First-principles data

formula; symmetry; theory; result
MgZn4Te5; I-4; r²SCAN0; calculated energy gap 3.39 eV
Zr2O; P-3m1; LDA; volume 15.3 Å³/atom